{"compound": "Sc2S2Se", "space_group": "R-3m", "method": "HSE06+D3", "computed band gap [eV]": 2.77}
{"compound": "monoclinic iridium pernitride", "space_group": "P21/c, monoclinic", "method": "HSE12s", "computed band gap [eV]": 1.03}
{"compound": "monoclinic AuSrO2", "space_group": "C2/m, monoclinic", "system": "uniaxial strain ∥ [010]: -1%", "method": "r2SCAN0", "computed band gap [eV]": 3.91}
{"compound": "C6H22Br4N2Sn", "space_group": "P-1", "system": "at 2 GPa", "method": "vdW-DF-cx", "computed band gap [eV]": 4.13}
{"compound": "monoclinic CH3I", "space_group": "P21/c, monoclinic", "method": "rVV10", "computed band gap [eV]": 3.10}
{"compound": "Sc3BN4", "space_group": "Imm2", "method": "hybrid DFT (HSE06)", "computed band gap [eV]": 2.87}
{"compound": "trigonal ScNaSe2", "space_group": "P3m1, trigonal", "method": "hybrid DFT (HSE06)", "computed band gap [eV]": 2.55}
{"compound": "orthorhombic AlGa3NP3", "space_group": "Amm2, orthorhombic", "method": "r2SCAN+rVV10", "computed band gap [eV]": 0.00}
{"compound": "alpha-Zn3P2", "space_group": "P42/nmc", "method": "GW (G0W0@r2SCAN)", "computed band gap [eV]": 0.99, "experiment": "band gap = 1.5 eV"}
{"compound": "orthorhombic CdCu2GeSe2Te2", "space_group": "Fmm2, orthorhombic", "system": "uniaxial strain ∥ [100]: -2.4%", "method": "hybrid DFT (HSE06)", "remark": "doubtful", "computed band gap [eV]": 0.58}
{"compound": "wurtzite ZnSe", "space_group": "P63mc", "system": "+1.5% uniaxial strain along [11-20]", "method": "r2SCANh", "computed band gap [eV]": 2.39, "experiment": "unstrained ZnSe (wurtzite, P63mc): band gap = 2.8 eV (300 K, direct)"}
{"compound": "MgCr2TaO6", "space_group": "R3", "method": "hybrid DFT (HSE06)", "computed band gap [eV]": 1.10}